Simulation summary

Crystal & Case & Theory & Remark & O K-edge XANES peak height (absolute cross section, peak 1 of 2) [Mb] & Oxygen K-edge photoabsorption cross section at peak 2 of 2 [Mb] \\
\hline
amorphous InGaZnO4 of low density (5.53 g/cm³) & O atom (neighbours Ga at 1.86 Å (which has 4 O), Ga at 1.88 Å (4 O), In at 2.13 Å (5 O)), defect-free, quenched sample 4, 1 eV broadening, energy scale calibrated to ZnO's measured peak & r²SCAN with half a core hole & not checked against measurements; a learned potential made the glass & 1.49 & 0.40 \\